Simulation summary

| crystal | symmetry | functional | energy of formation [eV per atom] |
|---|---|---|---|
| LaTi2Sn | Cmcm, orthorhombic | DFT-r2SCAN | -0.43 |
| K2TaI2Br4 | P-1, triclinic | r²SCAN+rVV10 | -1.32 |
| LaAg3Zn2 | Cmcm, orthorhombic | DFT-r2SCAN | -0.23 |
| PmCuMgSe3 | P21/m, monoclinic | DFT-r2SCAN | -1.45 |